| Crystal | Symmetry | System | measured | Theory | Result |
|---|---|---|---|---|---|
| Mo2ReS4Se2 | P3m1 | - | - | rVV10 | volume 19.6 Å³/atom |
| Fe7Co2 | P-3m1 | (0001)-plane biaxial strain: +1.5% | - | optPBE-vdW | volume 11.8 Å³/atom |
| D03 triiron aluminide | - | - | ordered moment = 1.46 μB (D03, for Fe, Fe1 site), magnetic anisotropy constant = -0.008 MJ/m³ (D03, 300 K, ordered) | GGA-PBEsol | density of states within about 0.2 eV of the Fermi level 0.889 states/eV per atom; mean Fermi velocity 2.394 10⁵ m/s; spin polarisation near the Fermi level -36.16 %; largest spin moment on one atom 2.307 μB; magnetocrystalline anisotropy (positive for an easy axis) 0.000 meV/atom; magnetocrystalline anisotropy per volume (positive for an easy axis) 0.000 MJ/m³ |
| Li2MgCdN2 | R3m | lattice fixed to that of Li2MgZnN2 | - | r²SCAN | hole mass (harmonic mean over directions) 0.647 m_e |
| Sn8Ge3C5 | Pm | - | - | r²SCAN | density of states within about 0.4 eV of the Fermi level 0.262 states/eV per atom |
| Sc8Ge4S | R-3m | 5 GPa | - | GGA-PBEsol | computed band gap 0.00 eV |
| Y2WMoSi2C | Cm | +1% uniaxial strain along [001] | - | SOGGA11 | volume 18.1 Å³/atom |
| copper(I) oxide | P4_2/mnm | - | - | DFT-LDA | density of states within about 0.2 eV of the Fermi level 0.109 states/eV per atom |